revTPSS gives CsRbAg2F6 in No. 123 (ordering with P4/mmm symmetry, 33% of pairs unlike) (remark: doubtful: it includes the strain energy of another functional's geometry) an energy relative to the I422 order of -0.391 meV/atom.
optB88-vdW gives Ta4BC in No. 124 (remark: doubtful: it includes the strain energy of another functional's geometry) an energy relative to the I422 order of -12.91 meV/atom.